* tetragonal intermetallic CaAu2Sn2 (space group I4/mmm): DFT-r2SCAN DOS within ~0.2 eV of EF 0.319 states/eV per atom
* orthorhombic intermetallic TaVAu6 (space group Cmmm): DFT-HSE06 mean atomic volume 17.3 Å³/atom